Simulation summary

Calculations on Co substituting for Ir at the Σ5 (310)[001] symmetric tilt grain boundary in CsCl-type IrAl (substituting for Ir 2.1 Å from the boundary plane, one solute atom per 0.85 nm²) with r2SCAN meta-GGA (remark: not checked against measurements) yield a ΔE_seg from a substitutional site in bulk IrAl (negative = attractive) of 0.64 eV.